[rev-vdW-DF2//r²SCAN+rVV10] a-ZrF4, reaction Zr* + 4 F* + 3 Si(CH3)3(OCH3)(g) → Zr vacancy + ZrF(OCH3)3(g) + 3 SiF(CH3)3(g) at a top Zr atom (originally bonded to 6 F), 1.39 nm² cell (remark: r2SCAN+rVV10 missed its lab check on which materials etch; one site of one small amorphous model): overall reaction energy, normalized per atom removed = 2.14 eV